Computed values

Within ωB97M-V//ωB97X-D3(BJ), Cl⁻ formation from gas-phase GaCl(OH)2⁻ by neutral loss of Ga(OH)2 (remark: not checked against measurements) is found to have a dissociation energy at 0 K of 1.74 eV.

Within ωB97M-V//ωB97X-D3(BJ), the reaction WCl5(NCO)⁺(g) → WCl5⁺(g) + NCO(g) (remark: not checked against measurements) is found to have a dissociation energy at 0 K of 1.16 eV.

Within ωB97M-V//ωB97X-D3(BJ), the gas-phase dissociation PhCOOH⁺ → Ph⁺ + HOCO (parent molecule: benzoic acid) (remark: not checked against measurements) is found to have a dissociation energy at 0 K of 3.46 eV.

Within ωB97M-V//ωB97X-D3(BJ), the CuCl + PF3⁺ product channel in the gas-phase dissociation of CuCl(PF3)⁺ (remark: not checked against measurements; the double hybrid and the other functionals disagree) is found to have a dissociation energy at 0 K of 2.94 eV.